Simulation summary

surface reaction SiClF2* → SiClF* + F* on the Si-terminated MnP-type RhSi(011) surface (axes b < a < c) | rev-vdW-DF2 | F–Si distance in the transition state, breaking bond 2.00 Å | ν_imag of the transition state (magnitude, slab frozen) 68 1/cm | Bader charge on the adsorbate in the transition state (net) -0.35 e | ZPE correction to the forward barrier -0.03 eV